We ran LDA on orthorhombic BiSeCl in Pnma, No. 62 and found that its calculated band gap is 1.47 eV.